Computed values

formula & case & method & remark & calculated VBM–CBM gap (counting any defect levels) [eV] \\
\hline
tetragonal (P42/nmc) Hf0.5Zr0.5O2 with Zn on 3.12% of the cation sites and compensating vacancies on 1.56% of the O sites & clamped to the polar phase's (111) plane at 0% biaxial strain, in its own lowest orientation, one quasi-random Zr16Hf15ZnO63 cell & r2SCAN+rVV10 & not checked against measurements & 4.5 \\
calcium and silicon co-doped AlN, rocksalt phase, at 8.33% and 8.33% of the cation sites, respectively & relaxed lattice parameters and positions (zero stress), one Al₄₀Ca₄Si₄N₄₈ SQS, no configurational averaging & DFT (PBEsol) & the same calculation in HSE06 missed its lab check & 3.6 \\